Calculated properties

Calculations on LaCu2P2 (P-3m1) with DFT (r2SCAN) yield a plasma frequency ωp of 4.13 eV, an rms band velocity at the Fermi level of 4.52 ×10⁵ m/s, a λ × ρ0 of 13.9 ×10⁻¹⁶ Ω m², a minimum plasma frequency of 3.99 eV, a max. plasma freq. of 4.20 eV and an electrical resistivity times electron mean free path (ρ·λ) for transport along the best axis of 13.8 ×10⁻¹⁶ Ω m².
With DFT (r2SCAN), we obtain for Au2AgGa (P4/mmm) a plasma frequency ωp of 8.29 eV, an rms band velocity at the Fermi level of 12.2 ×10⁵ m/s, a λ × ρ0 of 9.24 ×10⁻¹⁶ Ω m², a minimum plasma frequency of 7.50 eV, a max. plasma freq. of 8.66 eV and an electrical resistivity times electron mean free path (ρ·λ) for transport along the best axis of 8.39 ×10⁻¹⁶ Ω m².
With DFT (r2SCAN), we obtain for ordered Zr1.5Ti0.5Cu (P4mm) a plasma frequency ωp of 3.12 eV, an rms band velocity at the Fermi level of 3.54 ×10⁵ m/s, a λ × ρ0 of 19.3 ×10⁻¹⁶ Ω m², a minimum plasma frequency of 2.51 eV, a max. plasma freq. of 3.38 eV and an electrical resistivity times electron mean free path (ρ·λ) for transport along the best axis of 15.9 ×10⁻¹⁶ Ω m².
Calculations on Ba8Ag2P (C2/m) with DFT (r2SCAN) yield a plasma frequency ωp of 1.09 eV, an rms band velocity at the Fermi level of 1.76 ×10⁵ m/s, a λ × ρ0 of 80.8 ×10⁻¹⁶ Ω m², a minimum plasma frequency of 0.83 eV, a max. plasma freq. of 1.46 eV and an electrical resistivity times electron mean free path (ρ·λ) for transport along the best axis of 46.9 ×10⁻¹⁶ Ω m².